According to PBEsol on r2SCAN geometries, a Cd interstitial in tantalum nitride (TaN) in P$\bar{6}$m2, no. 187 (remark: not checked against measurements; a structure wasn't relaxed in its final electronic state; a lower, disordered structure isn't counted; it pushes an atom of Ta off its site) has a solution energy (against bulk Cd) of 15.22 eV.
At the DD-PBE0 on HSE06 geometries level, C replacing O complexed with Zr replacing Si in alpha-quartz silica (charge +1, spin 1/2, about C1 symmetry, nucleus: Zr with 5 O at 1.89 to 2.58 Å and 1 C at 2.13 Å, part of the defect, 2.13 Å from the atom with the most spin) (remark: a lower, rearranged state exists; the isotropic part is numerically unsure by about 3 MHz; the isotropic part lacks core polarization) shows an isotropic ⁹¹Zr hyperfine coupling a of 27.1 MHz.
According to r2SCAN molecular dynamics, one impact of a neutral 25 eV Ar atom on clean amorphous InGaZnO$_{4}$ surface (impact along the surface normal, aimed at 0.1 Å from the centre of the broadest gap between the top-lying atoms, b = 1.13 Å relative to O 1.8 Å below the top and b = 1.83 Å relative to Zn 2.4 Å below the top, slab at 0 K) (remark: not checked against measurements; the total energy wasn't well conserved; one trajectory, not a mean; a learned potential made the glass) has a kinetic energy of the reflected Ar of 1.64 eV and a share of its energy that the reflected Ar keeps of 6.6 %.
At the LAK on r2SCAN geometries level, an H atom (of a hydroxyl; nearest O at 0.984 and 1.80 Å; its O has Ga at 1.88 Å (which has 4 O), Ga at 1.91 Å (5 O)) at interstitial H (charge +1; as a hydroxyl; nearest metals Ga at 2.6 Å, Ga at 2.6 Å, Ga at 2.7 Å, Ga at 3.1 Å and In at 3.3 Å) in amorphous In-Ga oxide (In:Ga = 1:2) (remark: such values missed their lab check, which had only other elements; a learned potential made the glass; includes a lasting rearrangement of the glass) shows a quadrupole coupling C_Q of ²H of 0.231 MHz and a field-gradient asymmetry η of 0.09.